Computed values

Ge2PN3 in #4 / DFT (PBEsol) / ΔH_f 0.2 eV atom⁻¹